- Y2CoZn4Pb4 [Pmm2], (010)-plane biaxial strain: +2%: LDA D(E) averaged from about 0.4 eV below to about 0.4 eV above EF 0.511 states/eV per atom
- Re [P6_3/mmc]: PET-MAD-S 1.6 (machine-learned potential) mean atomic volume 15 A^3/atom
- MnH2O2 [P-3m1], constrained to the MgH2O2 lattice: r2SCAN+rVV10 elastic stiffness c44 39.59 GPa, largest on-site spin moment 4.535 μ_B, Poisson's ratio (Hill) 0.322 [measured: unstrained MnH2O2 (trigonal, P-3m1): ordered moment 4.9 μB (for Mn, 4.2 K)]
- Ge4Si [Imma], -0.75% biaxial strain in the (010) plane: PBE (remark: doubtful: it includes the strain energy of another functional's geometry) strain energy per atom 6.091 meV atom⁻¹
- Pd2NiCd [Pmm2], on the lattice of Pd2NiZn: PBE D(E) averaged from about 0.2 eV below to about 0.2 eV above EF 0.880 states/eV per atom, Fermi-surface average of vF 2.800 10⁵ m/s, near-EF spin polarization -20.61 %, largest on-site spin moment 0.162 μ_B
- HgGa2As2 [Cmmm]: PET-OMAD-S (machine-learned potential) heat of formation 0.1 eV per atom
- Hg3S2Te [C2], (100)-plane biaxial strain: +1.2%: PBE+D3(BJ) unit-cell parameter a 7.587 Å, unit-cell edge length b 4.266 Å, lattice constant c 9.802 Å, density ρ 8.310 g/cm³, nearest-neighbor distance averaged over all atoms 2.464 Å, shortest Hg–neighbor distance in the first coordination shell 2.384 Å
- RuNi [Cmmm]: LDA D(E) averaged from about 0.2 eV below to about 0.2 eV above EF 1.708 states/eV per atom, Fermi-surface average of vF 2.879 10⁵ m/s
- RuCoIr2Si8 [P2/m]: PET-OMat-S (machine-learned potential) G_Hill 46.78 GPa, aggregate Young's modulus Y (VRH) 128.4 GPa
- ordered InP0.2As0.8 [Cm], ε_biax = -4.5% in the (001) plane, all other strains zero: HSEsol calculated smallest valence-to-conduction band gap at the same k-point 0.860 eV
- Ti2SiN [R-3m]: PBE D(E) averaged from about 0.2 eV below to about 0.2 eV above EF 0.671 states/eV per atom, Fermi-surface average of vF 4.005 10⁵ m/s
- Y2PdZnSn4 [P4/mmm], constrained to the Y2PdCdSn4 lattice: PBEsol D(E) averaged from about 0.2 eV below to about 0.2 eV above EF 0.444 states/eV per atom
- CuAu-ordered Ga2PAs [P-4m2]: PBEsol unit-cell parameter a 3.923 Å, lattice constant c 5.545 Å, density ρ 4.775 g/cm³, nearest-neighbor distance averaged over all atoms 2.388 Å
- Pb2HgSn2Te5 [P4mm], (001)-plane biaxial strain: -1%: PET-OMAD-S (machine-learned potential) mean atomic volume 30 A^3/atom
- Mg4CdHgO6 [P2/m]: LDA density ρ 6.733 g/cm³, nearest-neighbor distance averaged over all atoms 2.126 Å, unit-cell parameter a 5.286 Å, unit-cell edge length b 3.056 Å, lattice constant c 7.729 Å, conventional-cell β 90.42 °
- SnReSTe3 [P3m1], at p = 2 GPa: r2SCAN+D3(BJ) D(E) averaged from about 0.2 eV below to about 0.2 eV above EF 0.565 states/eV per atom